## a 4-atom Mg cluster on bare Ge(100), with buckled dimers (p(2×2)), lowest form found, unreacted with the surface
r2SCAN+rVV10 results
remark: this method missed its lab check; may include a change of the surface itself; an atom lies within the surface; the flat form isn't level
energy to detach one atom as an isolated adatom: 0.24 eV

## 5-atom iron cluster supported on bare β-Si$_{3}$N$_{4}$(0001), most favorable adsorption geometry found, cluster unreacted with the surface
PBEsol results
remark: the same calculation in r2SCAN+rVV10 missed its lab check; an atom lies within the surface; the surface is metastable, as it has a lower form
energy to detach one atom as an isolated adatom: -1.11 eV

## Ag_4/ML-MoSe$_{2}$ (ML = monolayer), most favorable adsorption geometry found, cluster unreacted with the surface
PBEsol results
remark: the same calculation in r2SCAN+rVV10 missed its lab check; the program warned about an electronic state
energy to detach one atom as an isolated adatom: 1.34 eV

## Mn_5 on clean RuAl(110), most favorable adsorption geometry found, cluster unreacted with the surface
RPBE results
remark: the same calculation in r2SCAN+rVV10 missed its lab check; a larger cell may hold a lower, longer shape
energy to detach one atom as an isolated adatom: 0.36 eV